Calculated properties

Within MACE-MPA-0 (machine-learned potential), W5Nb3 in #6 (remark: without LO-TO splitting) is found to have a highest optical phonon frequency at Γ of 204 1/cm.

stibnite (antimony(III) sulfide) was studied in HSE06+D3(BJ), where its calculated smallest valence-to-conduction band gap at the same k-point equals 1.984 eV. When it is measured, the smallest direct gap is 1.72 eV (single crystal, optical absorption).

Within MACE-MPA-0 (machine-learned potential), CsBe4P3 in #123 is found to have a c44 of 36.24 GPa, a Hill-averaged Poisson ratio of 0.235, a polycrystalline longitudinal sound velocity of 5.847 km s⁻¹, a speed of sound (shear waves, polycrystal) of 3.442 km s⁻¹ and an elastic-constant Debye temperature T_D of 441.7 K.

Within HSE06, CrMo2Os6Si3 in #71 is found to have an enthalpy of formation of 0.06 eV/atom.